{"formula": "tetragonal P4mm PbTiO3(001) ferroelectric capacitor with Rh(001) electrodes under short-circuit boundary conditions", "case": "16 cation planes thick, ending in TiO2 below and PbO above, fcc Rh strained to fit the film, abrupt single-domain model, polarized away from the top interface, planes counted from the interface that the polarization points away from", "xc": "r2SCAN+rVV10", "remark": "not checked against measurements", "N(E_F) in cation plane 7 [per eV per cation]": 8.8e-05, "N(E_F) in cation plane 8 [per eV per cation]": 4.1e-05, "N(E_F) in cation plane 9 [per eV per cation]": 8.4e-05, "N(E_F) in cation plane 10 [per eV per cation]": 0.0014, "N(E_F) in cation plane 11 [per eV per cation]": 0.00079, "N(E_F) in cation plane 12 [per eV per cation]": 0.085}
{"formula": "isolated Co adatom on strained Rh(111) (in-plane ε_xx = ε_yy = −3%)", "xc": "PBEsol", "nearest-neighbour distance to Rh at the preferred adsorption site [Å]": 2.34, "adatom z coordinate at its ground-state site, with the clean surface's topmost atom at z = 0 [Å]": 1.80, "Bader charge at the preferred adsorption site [e]": 0.34, "size of the adatom's Hirshfeld spin moment at its lowest-energy binding site [Bohr magnetons]": 2.12, "energy in the hcp hollow less that in the fcc hollow [eV]": -0.008}
{"formula": "α-cristobalite SiO2(101) with 4.9 Q3 silanols per nm²", "case": "etch step (*O)3Si(OH) + HF(g) + HF(g) → (*O)3SiF + HF(g) + H2O(g) (HF replacing OH, with a second HF as the proton's relay), 1.63 nm² cell", "xc": "transition-state theory on RPBE//r2SCAN+rVV10", "remark": "r2SCAN+rVV10 missed its lab check on barriers", "base-10 logarithm of the forward rate constant in s⁻¹ at 25 °C, with the adsorbed state as the initial state": -7.7, "base-10 logarithm of the forward rate constant in s⁻¹ at 250 °C, with the adsorbed state as the initial state": 0.6, "base-10 logarithm of the forward rate constant in s⁻¹ at 600 °C, with the adsorbed state as the initial state": 5.0}
{"formula": "atomic N on mixed-terminated (Al/Sc) Al3Sc(111) pre-dosed with 12.1 N per nm²", "case": "1.16 nm² cell", "xc": "r2SCAN+rVV10//rev-vdW-DF2", "remark": "the same calculation in rev-vdW-DF2 missed its lab check on clean surfaces; the surface itself rearranges; the layer rearranges into a lower form than its reference; the layer has a lower arrangement that the search missed; may include a further rebuilding of the surface", "ΔE_f [NH3(g)/H2(g) reference] [eV]": -1.76, "adsorption energy relative to that on the clean surface (positive = destabilized) [eV]": -1.52}
{"formula": "HfZrO4", "sg": "Pc", "case": "Y on Hf's site next to a vacancy of O, polar orthorhombic phase, Hf and Zr in alternate (001) planes, charge 0, spin 1/2, on the O site with 2 Hf and 1 Zr at a mean 2.11 Å, about C1 symmetry", "xc": "r2SCAN on HSE06 geometries", "N↑ − N↓ summed over all Hf atoms [electrons]": 0.15, "N↑ − N↓ summed over all O atoms [electrons]": 0.34, "N↑ − N↓ summed over all Y atoms [electrons]": 0.19, "N↑ − N↓ summed over all Zr atoms [electrons]": 0.31}
{"formula": "substitutional Zn on the Cu site in amorphous Cu50Ta50", "case": "mean over sites", "xc": "PBEsol on r2SCAN geometries", "remark": "not checked against measurements; a learned potential made the glass; only 2 sites gave a value; sites were chosen for an easy hop of the host's atom", "E_b(solute–V_Cu), neighbouring pair, positive for attraction [eV]": 0.07, "migration energy for exchange with a neighbouring Cu vacancy [eV]": 0.59}
{"formula": "ruthenium aluminide", "sg": "Pm-3m, No. 221", "case": "ruthenium-site hafnium", "xc": "optB86b-vdW on r2SCAN geometries", "remark": "not checked against measurements", "dissolution energy of Hf with elemental bulk Hf and Ru as reference states [eV]": 0.31}
{"formula": "Zn segregated at the Σ5 (310)[001] symmetric tilt grain boundary in fcc Ir", "case": "substituting for Ir 1.8 Å from the boundary plane, one solute atom per 0.94 nm²", "xc": "r2SCAN", "remark": "this method missed its lab check", "segregation energy relative to a substitutional site in bulk Ir (negative = favorable segregation) [eV]": -0.16}
{"formula": "wurtzite aluminum nitride", "case": "germanium–silicon complex (Ge_Al–Si_Al), charge -2, Cs symmetry, local vibrational mode: the only one, mainly a stretch of N-Si", "xc": "HSE06 at r2SCAN's lattice", "harmonic mode frequency ω (72-site supercell, Brillouin zone sampled at one point) [cm-1]": 1037}
{"formula": "Pt(111)-(2×2) with 0.25 ML of O in fcc sites", "case": "C atom (in C9H15Pt; bonded to H, 2 C and Pt; one of 3 alike) of the adsorbed product of the step Pt(MeCp)Me3 → C9H15Pt* + H* (Pt(MeCp)Me3 dissociates at a C-H bond of the ring's methyl), coverage 0.94 per nm²", "xc": "r2SCAN+rVV10", "remark": "the program warned about the relaxation's electronic state; the product may have lower forms", "C–H bond length [Å]": 1.08, "shortest C-C bond distance [Å]": 1.40, "upper end of the C–C bond-length range [Å]": 1.44, "C–Pt bond length [Å]": 2.33, "perpendicular height above the outermost heavy atom of the adsorbate-free substrate [Å]": 2.0}
{"formula": "amorphous In-Ga-Zn oxide (In:Ga:Zn = 1:1:4)", "case": "In atom (bonded to 4 O; to 5 O without the defect; 2.61 Å from the defect) at an O vacancy holding two H (charge +2; as one H on metal and a hydroxyl; the missing O was bonded to 1 In, 1 Ga and 2 Zn; nearest metals Ga at 1.9 Å, Zn at 2.0 Å, In at 2.6 Å, Ga at 3.3 Å and Zn at 3.5 Å)", "xc": "r2SCAN", "remark": "such values missed their lab check, which had only other elements; a learned potential made the glass; the structure isn't a minimum in HSE06", "C_Q (e²qQ/h) of ¹¹⁵In [MHz]": 301, "asymmetry η_Q of the quadrupole coupling tensor": 0.46}
{"formula": "HfS2 (P-3m1) with 11.1% of the Hf sites occupied by Ta (1.7×10²¹ cm⁻³)", "case": "bulk layered crystal, periodic array of neutral dopants, at the undoped r2SCAN+rVV10 lattice, no spin-orbit coupling", "xc": "LAK on r2SCAN+rVV10 geometries", "remark": "not checked against measurements", "host-core-aligned shift of the valence band maximum (VBM) with doping [eV]": -0.029, "remaining spectral weight at the top of the valence band [%]": 99, "Ta share of the VB edge [%]": 0.1, "VB edge exchange splitting (minority spin minus majority spin) [eV]": 0.003, "host-core-aligned shift of the conduction band minimum (CBM) with doping [eV]": -0.229, "retained spectral weight at the conduction band minimum (CBM) [%]": 74}
{"formula": "gas-phase ion-pair formation e⁻ + LaH(OiPr)2 → La(OiPr)2⁺ + H⁻ + e⁻", "xc": "ωB97M-V//ωB97X-D3(BJ)", "remark": "not checked against measurements", "0 K thermochemical threshold energy [eV]": 6.75}
{"formula": "amorphous In-Ga-Zn-O (In:Ga:Zn = 2:1:3)", "case": "O atom (bonded to 1 In, 1 Ga and 2 Zn; 3.44 Å from the defect) at interstitial H (charge -1; as a hydroxyl; nearest metals Zn at 2.3 Å, Zn at 2.3 Å, Zn at 2.5 Å, Zn at 2.6 Å and Zn at 2.8 Å)", "xc": "HSE06 on r2SCAN geometries", "remark": "such values missed their lab check; a learned potential made the glass; metals trap two of the electrons, and in HSE06 such forms are almost never as stable as charge +1; includes a lasting rearrangement of the glass", "C_Q (e²qQ/h) of ¹⁷O [MHz]": 2.39}
{"formula": "gaseous GeEt3", "case": "name: triethylgermanium", "xc": "binary-encounter-Bethe (BEB) theory on G0W0 levels//ωB97X-D3(BJ)", "remark": "this method missed its lab check", "peak electron-impact total ionization cross section (TICS) [Å²]": 22.8}
{"formula": "a (111) superlattice of perovskite CaTiO3 and CaZrO3", "case": "2 and 2 cation planes in turn, stress-free, space group Pc, pseudocubic axes a ≤ b ≤ c, single domain at 0 K and fixed strain", "xc": "PBEsol", "remark": "the same calculation in r2SCAN+rVV10 missed its lab check; r2SCAN+rVV10 overestimates undoped CaTiO3's permittivity", "mean static relative permittivity": 94.7, "cross-plane static dielectric constant κ": 76.4, "ε_a(0)": 106, "b-axis static dielectric constant": 89.0, "c-axis static κ": 89.0}
{"formula": "bilayer of GaSe-type Ga2SeTe (Se-Ga-Ga-Te from the bottom) on SnSe2 in AbC AbbA stacking", "case": "sites lettered from the bottom, anions in capitals, strained to a common lattice", "xc": "HSE06 on r2SCAN+rVV10 geometries", "remark": "not checked against measurements", "valence-band maximum (VBM) at Γ vs. vacuum above the slab [eV]": -5.369, "layer 1 contribution to the VBM (layers counted from the bottom) [%]": 0.00, "layer 2 contribution to the VBM (layers counted from the bottom) [%]": 100, "CB edge position (M point) vs. top vacuum level [eV]": -4.757, "wavefunction weight on layer 1 from the bottom at the conduction band edge E_c [%]": 96, "wavefunction weight on layer 2 from the bottom at the conduction band edge E_c [%]": 4}
{"formula": "Si-alloyed polar Pca2₁ Hf0.75Zr0.25O2 with Si on 3.12% of cation sites", "case": "stress-free, one quasi-random Hf23Zr8SiO64 cell", "xc": "r2SCAN+rVV10", "remark": "not checked against measurements", "computed electronic band gap (counting any defect levels) [eV]": 4.6}
{"formula": "alpha-gallium nitride", "case": "hydrogen–nitrogen complex (H_i–N_i), net spin 1 μB at charge +1 and 0 μB at charge 0", "xc": "HSE06 + one-dimensional multiphonon theory", "remark": "depends on where the coupling is taken; such values missed their lab check badly, and real capture can be far faster", "direct multiphonon hole capture cross-section at 300 K, charge state 0 [cm²]": 3.9e-17, "direct multiphonon hole capture cross-section at 150 K, charge state 0 [cm²]": 2.2e-17, "direct multiphonon hole capture cross-section at 450 K, charge state 0 [cm²]": 6.9e-17, "hole capture coefficient C_p at 300 K by direct multiphonon capture, initial charge state 0 [cm³/s]": 3.9e-10, "thermal activation energy of σ_p near 300 K, hole capture by the defect in charge state 0 [eV]": 0.03}
{"formula": "niobium nitride", "sg": "P-6m2, No. 187", "case": "beryllium interstitial", "xc": "RPBE on r2SCAN geometries", "remark": "not checked against measurements", "heat of solution of Be from bulk beryllium [eV]": 2.11}
{"formula": "H2O2-mediated Sc–O bond scission in the Sc2O3 model cluster Sc(OH)2(H2O)-OSc(OH)2(H2O) in water without cleavage of the etchant's O–O bond", "case": "3 further explicit waters, etchant at 1 mol/L, a path on which the metal first binds the new group", "xc": "PBE0-D3(BJ)/SMD//B3LYP-D4", "remark": "this method missed its lab check; the metal has fewer neighbors than in many solids, so may react far more easily than its film; the metal may hold too few waters; ωB97M-V's barriers on metals are below measured ones; forms with a further bridge, which can be much lower, were left out", "overall free-energy barrier ΔG‡ (25 °C, largest climb from the reactants or any earlier minimum, even an off-pathway one) [kJ/mol]": 41.3, "per-bond log10 TST rate (rate in s⁻¹) for 1 M etchant at T = 25 °C": 5.6}
{"formula": "SrF2(111)", "case": "reaction Sr* + F* + CH3COOH(g) → Sr(CH3COO)* + HF(g) at a top Sr atom (originally bonded to 7 F), 1.29 nm² cell", "xc": "HSE06-D3(BJ)//r2SCAN+rVV10", "remark": "not checked against measurements", "reaction energy of the ligand's uptake [eV]": 0.09}
{"formula": "monoclinic hafnium oxide", "sg": "P21/c, No. 14", "case": "silicon–vacancy complex (Si_Hf–Vac_Hf), charge -3, C1 symmetry, local vibrational mode: the highest of 3, mainly a stretch of O-Si", "xc": "r2SCAN", "remark": "its lab check passed, but had no case like this", "harmonic vibrational wavenumber [cm-1]": 1096, "harmonic wavenumber for ²⁸Si → ³⁰Si isotopic substitution at the Si atom of the defect [cm-1]": 1083, "ω_harm (¹⁶O→¹⁸O, one O at 1.58 Å from defect Si) [cm-1]": 1069}
{"formula": "reaction in which H2O2 in water oxidizes the silicon–germanium bond of the SiGe model cluster Si(OH)3-Ge(GeH3)3", "case": "3 further explicit waters, etchant at 1 mol/L, multistep oxidation", "xc": "ωB97M-V/SMD//B3LYP-D4", "remark": "this method missed its lab check; in ωB97M-V/SMD it lies below a neighboring minimum, so is no barrier from that side", "first transition-state free energy with respect to infinitely separated reactants (silicon–oxygen bond formation and hydrogen transfer, 25 °C) [kJ/mol]": 66.1}
{"formula": "the reaction Ru(hfac)2(CO)2* → Ru(CF3C(O)CC(CF3)O)(hfac)(CO)2* + H* on Ru(0001) precovered with 13.2 Al per nm²", "case": "1.59 nm² cell, hfac: hexafluoroacetylacetonate", "xc": "rev-vdW-DF2", "remark": "this method missed its lab check on clean surfaces' barriers; the barrier may be too high, as the path starts above the reactants' lowest state; the surface itself rearranges; the layer rearranges into a higher form than its reference, and a lower one may exist; the search may have missed a lower arrangement of the layer; the clean surface was searched harder than the layer", "difference in gas-referenced transition-state energy between the covered and clean surfaces (covered − clean) [eV]": 1.13}
{"formula": "O vacancy near the interface of HfO2/SiO2 on Si(001) (model 2)", "case": "4.6 Å into the amorphous HfO2 from interface 3, the second interface of SiO2 with HfO2, at a site bonded to 3 Hf, Fermi level at the VBM of Si, against O2 molecules", "xc": "HSE06", "remark": "one site in one model; a lower structure may be missing; not checked against measurements", "E_form(q = +2) [eV]": 3.88}
{"formula": "gaseous PtBr2(CO)", "case": "name: dibromo(carbonyl)platinum", "xc": "binary-encounter-Bethe (BEB) theory on G0W0 levels//ωB97X-D3(BJ)", "remark": "not checked against measurements", "⟨σ_ion v⟩ for Maxwellian electrons at kT_e = 2 eV [m³/s]": 5.9e-16, "⟨σ_ion v⟩ for Maxwellian electrons at kT_e = 3 eV [m³/s]": 4.6e-15, "⟨σ_ion v⟩ for Maxwellian electrons at kT_e = 5 eV [m³/s]": 2.8e-14, "⟨σ_ion v⟩ for Maxwellian electrons at kT_e = 10 eV [m³/s]": 1.3e-13}
{"formula": "non-crystalline InGaZnO4 formed by cooling at 3 kelvin per picosecond", "case": "O atom (bonded to 1 In, 1 Ga and 2 Zn; to 2 In, 1 Ga and 1 Zn without the defect; 2.62 Å from the defect) at an O vacancy holding two H (charge 0; as two H on metals; the missing O was bonded to 2 In and 2 Zn; nearest metals In at 2.0 Å, Zn at 2.0 Å, Zn at 2.2 Å, In at 2.7 Å and Ga at 3.3 Å)", "xc": "r2SCAN", "remark": "such values missed their lab check; a learned potential made the glass", "C_Q (e²qQ/h) of ¹⁷O [MHz]": 3.75, "asymmetry η_Q of the quadrupole coupling tensor": 0.74}
{"formula": "one Sn adatom on Si(111):Cl (one Cl on each surface Si)", "xc": "transition-state theory on PBEsol with r2SCAN+rVV10's prefactor", "remark": "the same calculation in r2SCAN+rVV10 missed its lab check on barriers; the adatom is metastable, as it's lower once it enters or rearranges the surface", "k_hop per path along the easiest direction (T = 25 °C) [s⁻¹]": 1200, "k_hop per path along the easiest direction (T = 100 °C) [s⁻¹]": 93000, "k_hop per path along the easiest direction (T = 250 °C) [s⁻¹]": 1.3e+07, "k_hop per path along the easiest direction (T = 400 °C) [s⁻¹]": 2.1e+08}
{"formula": "interstitial H in a non-crystalline In-Mg-Zn mixed oxide (In:Mg:Zn = 3:1:2 by moles of metal)", "xc": "r2SCAN", "remark": "a learned potential made the glass; not checked against measurements; in r2SCAN it would probably ionise first at some sites", "standard deviation of the minimum single-jump activation energy across sites (H hopping among metals, charge -1) [eV]": 0.34}
{"formula": "4H-silicon carbide", "case": "magnesium–hydrogen complex (Mg_Si–H_i), on the quasi-cubic site of Si, net spin 1 μB at charge 0 and 0 μB at charge -1", "xc": "DD-r2SCAN", "remark": "such values missed their lab check", "vertical emission energy for radiative capture of an electron by the defect in charge state 0 [eV]": 2.30, "vertical photoionisation energy for electron release from charge state -1 [eV]": 3.01, "vertical emission energy for recombination of a valence band hole with the defect in charge state -1 [eV]": 0.49, "vertical absorption energy for exciting a valence band electron to the defect at charge 0 [eV]": 1.20}
{"formula": "amorphous Si3N4 slab bearing 4.3 NH2 and 4.3 NH per square nanometer of surface", "case": "etch step (*N)2(*NH)SiF + HF(g) → (*N)(*NH)SiF2 + *NH (HF breaking the Si-N back bond (to *N), with a neighbouring group of the surface as the proton's relay), at the Si that starts bonded to F at 1.61, N at 1.70, N at 1.78 and N at 1.82 Å, whose 1.82 Å bond breaks, 1.16 nm² cell", "xc": "transition-state theory on RPBE//r2SCAN+rVV10", "remark": "r2SCAN+rVV10 missed its lab check on barriers; its edge-sharing tetrahedra may be unusually reactive; one patch of a glass that a learned potential made; one site of one small amorphous model; the surface is metastable, as it has a lower form", "log10 of the reaction rate per free site in s⁻¹ from the gas phase at 1 Torr and 25 °C": -9.3, "log10 of the reaction rate per free site in s⁻¹ from the gas phase at 1 Torr and 250 °C": -4.5, "log10 of the reaction rate per free site in s⁻¹ from the gas phase at 1 Torr and 600 °C": -2.0, "common logarithm of the rate constant in s⁻¹ at 25 °C for barrier crossing from an intermediate": -3.2, "common logarithm of the rate constant in s⁻¹ at 250 °C for barrier crossing from an intermediate": 3.8, "common logarithm of the rate constant in s⁻¹ at 600 °C for barrier crossing from an intermediate": 7.7}